DFT results

Er2Mn2O7 pyrochlore / DFT (r2SCAN) / ΔE_f: -2.99 eV/atom
RbAu2In5 (space group Immm) / DFT (r2SCAN) / ΔE_f: -0.29 eV/atom
Sc2Ti2N3 (space group C2/m) / DFT-PBEsol / ΔE_f: -1.72 eV/atom
RaTm2O4 (space group Cmcm) / DFT (r2SCAN) / ΔE_f: -3.54 eV/atom
PrCoC2 (space group Cc) / DFT (r2SCAN) / ΔE_f: -0.27 eV/atom
Ca2VO3 (space group C2/m) / r2SCAN+U / ΔE_f: -2.89 eV/atom
Sr3LaCr2Mo2O12 (space group Pm) / DFT (r2SCAN) / ΔE_f: -2.82 eV/atom
Ti2TaSn (space group Cmcm) / DFT (r2SCAN) / ΔE_f: -0.30 eV/atom
Ba2AsO3N (space group Pnma) / DFT (r2SCAN) / ΔE_f: -2.07 eV/atom
Pb15BiSe16 (space group Im-3m) / r2SCAN+rVV10 / ΔE_f: -0.63 eV/atom
CaTi2SnO6 (space group Pmn2_1) / DFT (r2SCAN) / ΔE_f: -2.91 eV/atom
Cu3Be (space group P4/mmm) / DFT (r2SCAN) / ΔE_f: -0.05 eV/atom
Mg3ZnS4 (space group P-43m) / hybrid DFT (HSE06) / ΔE_f: -1.41 eV/atom
Ba3Nb2O7 (space group I4/mmm) / DFT (r2SCAN) / ΔE_f: -3.07 eV/atom
ZnSc8In4O18 (space group P3), NSP calculation / DFT (r2SCAN) / ΔE_f: -2.91 eV/atom
ScMgAl2 (space group P4/mmm) / BEEF-vdW / ΔE_f: -0.34 eV/atom